compound, system, theory, remark, result
TaN(001)/amorphous Al₂O₃/TaN(001) with an excess of 4.8 O atoms nm⁻², Ta atom (bonded to 5 N at 2.05 to 2.18 Å; 2.2 Å from the defect's centre; in the electrode's outer plane) at an O vacancy (2.0 Å into the amorphous Al2O3 from the electrode's outer plane) in a stack, r²SCAN ΔSCF, "atoms' shifts narrowly missed their lab check; one small model of the interface; the stack has a lower, rebuilt form; includes a wider rearrangement of the stack", Ta 4f core-level shift (CLS) referenced to the same atom in the defect-free cell -0.28 eV
TaN(001)/amorphous HfO₂/TaN(001) with an excess of 4.8 O atoms nm⁻², Ta atom (bonded to 5 N at 1.90 to 2.42 Å; 1.9 Å from the defect's centre; in the electrode's outer plane) at an O vacancy (2.0 Å into the amorphous HfO2 from the electrode's outer plane) in a stack, PBEsol ΔSCF on r²SCAN geometries, "atoms' shifts narrowly missed their lab check; one small model of the interface; the stack has a lower, rebuilt form; includes a wider rearrangement of the stack; atoms move off their sites", "Ta 4f core-level shift (CLS) referenced to the same atom in the defect-free cell 0.09 eV; Ta 4f binding-energy shift excluding final-state screening, vs. the same atom with no defect -0.07 eV; final-state (screening) contribution to the Ta 4f binding energy shift relative to the same atom in the defect-free structure 0.16 eV"